r2SCAN+rVV10//rev-vdW-DF2 predicts that the reaction H2* + Cl* → HCl* + H* on Mo/N-terminated β-Mo2N(001) (remark: the same calculation in rev-vdW-DF2 missed its lab check) has an activation barrier with respect to the separately adsorbed reactants of 1.84 eV.
r2SCAN+rVV10 gives layered hexagonal phase of AlN containing magnesium at 25% and silicon at 25% of the cation sites, constrained to stay flat (stress-free, one quasi-random Al24Mg12Si12N48 cell) a N effective coordination number of 4.2 and a mean bond length of nitrogen atoms of 1.919 angstrom.
HSE06 on r2SCAN geometries predicts that an O atom (bonded to 1 Ga and 2 Zn; 3.80 Å from the defect) at an O vacancy holding two H (charge +2; as one H on metal and a hydroxyl; the missing O was bonded to 1 In, 1 Ga and 2 Zn; nearest metals Ga at 1.8 Å, Zn at 2.1 Å, In at 2.3 Å, Zn at 2.5 Å and Zn at 3.3 Å) in amorphous phase of InGaZnO4 (270 K/ps quench) (remark: such values missed their lab check; a learned potential made the glass) has a C_Q (e²qQ/h) of ¹⁷O of 4.46 MHz.
HSE gives the point defect Fe_{Ga} in β-Ga2O3 (C2/m) (in its lowest form at each charge) (remark: the spin is unsure; not checked against measurements) a (1+/0) defect level above the top of the valence band of 0.64 eV, a rate of change with pressure of ET − EV for the (+1/0) level of 18 meV/GPa and a rate of change with pressure of EC − ET for the (+1/0) level of 29 meV/GPa.
r2SCAN+rVV10 predicts that the reaction SiH4 → SiH3* + H* on bare Cu(111) (0.88 nm² cell) (remark: this method missed its lab check on barriers; the saddle may be that of another motion) has an ETS − EIS, with the adsorbed state as initial state (IS) of 0.01 eV, an energy of the transition state with respect to the separated reactants of -0.59 eV and a largest step barrier relative to a minimum on the path of 0.11 eV.
PBE0-D3(BJ) on r2SCAN+rVV10 geometries predicts that the reaction B-C + HF → B-F + H-C of one molecule with one B-C bond in amorphous SiBCN with 8 at.% H (Si28B24N54C8H10 model) (at one 1.61 Å bond picked as typical, with the attacked B bonded to 2 N and 1 C, and the leaving C to 1 B and 3 Si at angles of 102°, 110° and 132° to the bond) (remark: not checked against measurements; the glass is a bond-switching model; this glass's gap and easiest reactions may be those of defects) has a reactant complex energy with respect to the isolated molecule and the empty glass of -0.65 eV.
GGA-PBEsol gives a monolayer of In2Se3 based on the α-In2Se3 structure (in a form with sixfold metals and the middle anion moved along a lattice vector, on the polar form's lattice) (remark: not checked against measurements) a relative energy with respect to the polar structure of 1.00 meV per 5-atom cell.
rev-vdW-DF2//r2SCAN+rVV10 predicts that the reaction O-Zr(C5H5)(NMe2)2* → O-Zr(C5H5)(NMeCH2)* + HNMe2 (hydrogen transfer between ligands; following O-H* + ZrCp(NMe2)3 → O-Zr(C5H5)(NMe2)2* + HNMe2; the grafted Zr is bonded to two O of the surface) on hydroxylated ZrO2 (monoclinic) (-111), 4.5 bridging OH/nm^2 (1.33 nm² cell) (remark: not checked against measurements) has an energy of reaction to the separated products of 2.23 eV, a best-site reaction energy, products separated of 1.69 eV, a reaction energy to the adsorbed products, before desorption of 1.67 eV and a ΔE_des of the gaseous product of 0.56 eV.
r²SCAN predicts that an O atom (bonded to 3 Ga; 3.58 Å from the defect) at interstitial H (charge -1; as a hydroxyl; nearest metals Ga at 2.3 Å, Zn at 2.5 Å, Ga at 2.8 Å, Zn at 2.8 Å and Ga at 2.9 Å) in amorphous oxide with a metal composition of In:Ga:Zn = 1:3:2 (remark: not checked against measurements; a learned potential made the glass; metals trap two of the electrons, and in HSE06 such forms are almost never as stable as charge +1; without the cell's charged background, about 0.2 eV higher per unit of positive charge; with the core hole its sign may differ) has an initial-state contribution to the O 1s binding energy shift from the average over O atoms in the defect-free film of -0.28 eV and a ΔEB(O 1s, initial state) with respect to the same site in the defect-free cell of -0.03 eV.
ωB97M-V//r2SCAN+rVV10 predicts that the reaction PH3(g) + Cl* → PH2* + HCl(g) (exchange with a surface group; the two bonds swap partners) at a surface Si atom on Cl-terminated Si(001)-(2×1) (2.36 nm² cell) (remark: not checked against measurements; includes a rearrangement after desorption) has a ΔE_des of the gaseous product of -0.26 eV.
r2SCAN+rVV10 gives a C atom (bonded to H and 2 N) of intact adsorbed imidazole on dried amorphous SiO2, with strained, exposed Si and 1.4 free OH per nm² (coverage 0.69 per nm²) (remark: one small patch, and a learned potential made the glass; the surface is metastable, as it has a lower form) a C-H bond distance of 1.08 angstrom, a minimum C–N bond length of 1.33 angstrom, a maximum bond distance r_max(C–N) of 1.34 angstrom and a z coordinate relative to the highest non-hydrogen atom of the slab without adsorbate of 0.8 angstrom.
ωB97X-D3(BJ) predicts that gaseous TeS⁺ (doublet, cation of: tellurium monosulfide) has a zero point energy (ZPE) of 0.037 eV and a harmonic vibrational frequency of 601 cm⁻¹.
scalar-relativistic r2SCAN gives a free pair of neutral beryllium and ruthenium atoms (lowest electronic state found, relative to the separate atoms) (remark: not checked against measurements) a pair interaction energy at an interatomic distance of 0.125 Å of 8158.1 eV, a pair interaction energy at an interatomic distance of 0.15 Å of 5899.5 eV, a pair interaction energy at an interatomic distance of 0.2 Å of 3460.9 eV, a pair interaction energy at an interatomic distance of 0.25 Å of 2243.9 eV, a pair interaction energy at an interatomic distance of 0.3 Å of 1509.6 eV and a pair interaction energy at an interatomic distance of 0.35 Å of 1034.4 eV.
LAK on r2SCAN geometries gives an O atom (bonded to 1 In, 1 Ga and 2 Zn at 1.88 to 2.21 Å) in amorphous oxide with a metal composition of In:Ga:Zn = 2:1:3 (defect-free, quenched sample 1) (remark: such values missed their lab check; a learned potential made the glass) a C_Q (e²qQ/h) of ¹⁷O of 2.47 MHz.
RPBE//rev-vdW-DF2 gives Co(CH3CH(CH3)NCHCNCH(CH3)CH3) adsorbed on Si-terminated CoSi2(111) (remark: the same calculation in rev-vdW-DF2 missed its lab check) a formation energy referenced to solid Co and gas-phase CH4, NH3 and H2 of 8.61 eV.
LDA predicts that Sc-substituted wurtzite GaN (33.3% cation-site substitution) ((0001) film at 0% biaxial strain, one quasi-random Ga32Sc16N48 cell, lowest unconstrained path found for polarization reversal in 48 formula units) (remark: not checked against measurements) has an energy barrier to polarisation reversal, ΔEb of 86.9 meV per formula unit.
harmonic transition-state theory on optB88-vdW//rev-vdW-DF2 gives AlHF2(ads) → AlHF(ads) + F(ads) on RhAl(110) with mixed Al/Rh termination (remark: the same calculation in rev-vdW-DF2 missed its lab check on barriers) a log10 kf(200 °C) in s⁻¹ of 2.1, a log10 kf(300 °C) in s⁻¹ of 4.1, a log10 kf(400 °C) in s⁻¹ of 5.4 and a log10 of the reactive sticking coefficient at 300 °C of 0.0.
transition-state theory on r2SCAN+rVV10 gives a single H adatom on bare rutile TiO2(110) (remark: this method missed its lab check on barriers; may depend on the cell and k-mesh; depends on the slab's thickness; the prefactor is assumed, and may be tenfold off) an adatom hop rate per path along the easy diffusion direction at 25 °C of 7e-08 s⁻¹, an adatom hop rate per path along the easy diffusion direction at 100 °C of 0.00090 s⁻¹, an adatom hop rate per path along the easy diffusion direction at 250 °C of 47 s⁻¹ and an adatom hop rate per path along the easy diffusion direction at 400 °C of 21000 s⁻¹.
transition-state theory on r2SCAN+rVV10 gives GeH4 adsorbed on amorphous Al2O3 with 7.2 OH per nm² (1.11 nm² cell, gas at 10 Pa) (remark: not checked against measurements; includes a surface proton's move; one patch of a glass that a learned potential made; the slab has a lower form) a log10(θ) at adsorption-desorption equilibrium for the intact molecule, 250 °C, reactions ignored of -7.2.
RPBE ΔSCF on r2SCAN+rVV10 geometries predicts that an Al atom (bonded to 3 C, and to N of the surface) of intact adsorbed AlMe3 on pristine TiN(100) (coverage 0.86 per nm²) (remark: not checked against measurements) has a core-level Al 2p3/2 binding-energy shift (relative to Al bonded to 3 C in gaseous AlMe3, after adding the adsorbate-free surface's work function) of -3.27 eV.
r2SCAN-D4//ωB97X-D3(BJ) gives the gas-phase ion-pair formation e⁻ + CH3CCl3 → CH3CCl2⁺ + Cl⁻ + e⁻ (parent molecule: 1,1,1-trichloroethane) (remark: not checked against measurements) a 0 K thermochemical threshold energy of 7.03 eV.
optB88-vdW//rev-vdW-DF2 gives the reaction CH3O* → HCHO* + H* on Al-terminated Al3Ti(110) (remark: the same calculation in rev-vdW-DF2 missed its lab check) a transition-state energy relative to the adsorbed reactant of 1.50 eV.
r²SCAN gives an O atom (bonded to 3 In and 1 Zn; to 2 In and 1 Zn without the defect; 3.32 Å from the defect) at an O vacancy (charge +2; the missing O was bonded to 3 In and 1 Zn; nearest metals In at 2.1 Å, In at 2.4 Å, Zn at 2.5 Å, In at 2.8 Å and Zn at 3.1 Å) in amorphous oxide with a metal composition of In:Ga:Zn = 2:1:1 (remark: not checked against measurements; a learned potential made the glass; includes a lasting rearrangement of the glass; without the cell's charged background, about 0.2 eV higher per unit of positive charge; with the core hole its sign may differ) an initial-state contribution to the O 1s binding energy shift from the average over O atoms in the defect-free film of 0.24 eV and a ΔEB(O 1s, initial state) with respect to the same site in the defect-free cell of 0.11 eV.
transition-state theory on CCSD(T)//PBE0-D3(BJ) gives the gas-phase reaction SiF3(NMe2) → SiHF3 + MeN=CH2 (remark: not checked against measurements) a lg(k∞/s⁻¹) at T = 200 °C of -24.1, a lg(k∞/s⁻¹) at T = 300 °C of -17.5 and a lg(k∞/s⁻¹) at T = 400 °C of -13.0.